Calculated properties

cubic Bi5 Lu3 O12 (I-43m, #217), element: O, temperature: 1200, vacancies: 2 | PET-MAD corrected by r2SCAN, by classical dynamics (remark: from a line fitted to a curved Arrhenius plot) | Ea for O diffusion (2% O-site vacancies, DFT-corrected MLIP-MD): 1.09 eV
rhombohedral Ag15 Cd4 O20(10-14) surface (R3c, #161) | DFT-r2SCAN | surface energy: 0.86 J m-2
orthorhombic Cu35 Ge4 Ni1(001) surface (Pmm2, #25) | DFT-r2SCAN | r2SCAN-calculated energy of nondissociative adsorption of H2O: -0.57 eV
triclinic Ta2 W7 (P-1, #2) | DFT-r2SCAN | ρ: 18.68 g/cc | formation energy with respect to competing phases: 12 meV atom⁻¹ | energy of cohesion: 8.04 eV atom⁻¹ | D(EF): 0.36 per eV per atom
Rb3Rh2I9 (R3m) | vdW-DF-cx | ρ: 5.10 g/cc | formation energy with respect to competing phases: 32 meV atom⁻¹
rhombohedral Ge1 Pd1 Te3 (R-3m, #166), spin-paired calculation | r2SCAN+rVV10 | enthalpy of formation: -0.23 eV atom⁻¹
rock-salt MgS (Fm-3m, #225) | G0W0@r2SCAN | smallest direct bandgap in single-shot GW (G₀W₀) with spin–orbit effects: 5.80 eV | calculated energy difference between the lowest direct and fundamental quasiparticle gaps (G₀W₀ including spin–orbit coupling): 0.94 eV
monoclinic Br3 Ga1 Zn1 (P21/c, #14) | DFT-r2SCAN | high-frequency dielectric constant ε∞ (r2SCAN): 3.69
triclinic Cu21 Mn3 O32 P5 Si3 (P1, #1) | DFT-r2SCAN | bulk modulus B0: 67 GPa
sulvanite-type Cu3TaSe4 (P-43m) | r2SCAN+rVV10 | ρ: 6.45 g/cc | formation energy with respect to competing phases: -70 meV atom⁻¹ | energy of cohesion: 4.49 eV atom⁻¹
triclinic Al1 B6 Gd1 Na1 O18 Sr4 Y1 (P1, #1) | DFT-r2SCAN (remark: the magnetic order is undecided) | maximum local magnetic moment: 6.90 μ_B | magnetisation μ0M: 0.22 T | E(lowest non-FM order) − E(FM): 0.0 meV per magnetic atom
orthorhombic B1 Cu1 Mg2 S4 (Pmn21, #31) | DFT-HSE06 | calculated band gap: 3.65 eV